Calculations on Mg2Sc2O5 (Cm) with r2SCAN meta-GGA yield a magnetic moment of 0.00 μB/atom.
With r2SCAN meta-GGA, we obtain for PtTi2O6 (P-31m) a density of 6.95 g/cm³, an energy above competing phases of 100 meV/atom and a cohesive energy of 5.89 eV/atom.
With r²SCAN+U, we obtain for Ca4 O5 Ti1 (No. 166) a largest atomic moment of 1.30 μB and a magnetisation of 0.00 T.
Calculations on ordered Ba0.25Sr0.75AgBi (No. 12) with r²SCAN+rVV10 yield a volume of 30.4 Å³/atom.
With r²SCAN+rVV10, we obtain for the (100) As4 Ga2 Hg1 Sn1 surface (No. 82) a surface energy of 0.74 J/m2.
Calculations on K3HSe2O8 (C2/m) with r2SCAN meta-GGA yield a formation energy of -1.37 eV/atom.
With r2SCAN meta-GGA, we obtain for Si5 Y2 (No. 189) a density of 3.87 g/cm³, an energy above competing phases of 140 meV/atom, a cohesive energy of 4.92 eV/atom and a states at Fermi level of 0.24 per eV per atom.
Calculations on Bi2 Co1 Cu1 O6 (No. 14) with r²SCAN+U+rVV10 yield a formation energy of -1.16 eV/atom.
Calculations on Cr3Zn2N (P4132) with DFT (PBEsol) yield a density of 7.74 g/cm³, an energy above competing phases of 44 meV/atom and a states at Fermi level of 0.81 per eV per atom.
Calculations on Mo1 Na4 Se5 (No. 198) (NM calculation) with r2SCAN meta-GGA yield a computed band gap of 0.92 eV.
With DFT (PBEsol), we obtain for Mg1 Mo1 N5 Sc1 V2 (No. 186) a formation energy of -1.25 eV/atom.
With r2SCAN meta-GGA, we obtain for YV4S8 (P63/mmc) (remark: the magnetic order is undecided) a magnetic moment of 0.00 μB/atom.
With HSE06 hybrid DFT, we obtain for Ba1 Cd1 F1 P1 (No. 186) a computed band gap of 1.87 eV.
With r2SCAN meta-GGA, we obtain for Ga2Si (Pmna) a density of 4.69 g/cm³, an energy above competing phases of 52 meV/atom, a cohesive energy of 3.40 eV/atom and a states at Fermi level of 0.21 per eV per atom.
Calculations on O24 Sb7 Y9 (No. 160) with r2SCAN meta-GGA yield a computed band gap of 3.23 eV.
Calculations on Ag4 Bi2 Mg1 (No. 15) with r²SCAN+rVV10 yield a volume of 22.3 Å³/atom.